Formula & Symmetry & System & Functional & Remark & Result \\
\hline
C & Fd-3m & interstitial P & DD-RSH-CAM & a lower state may be missing; this method missed its lab check & (0/+1) level relative to the valence band maximum 1.76 eV; (0/+1) level's depth below the conduction band minimum 3.79 eV; (-1/0) level relative to the valence band maximum 4.27 eV; (-1/0) level's depth below the conduction band minimum 1.29 eV \\
gas-phase ion-pair dissociation e⁻ + RuF₂Cl₂ → RuFCl₂⁺ + F⁻ + e⁻ & - & - & B2GP-PLYP-D3(BJ)//ωB97X-D3(BJ) & not checked against measurements; a ground state's spin is unsure & thermochemical threshold Eth(0 K) 9.47 eV \\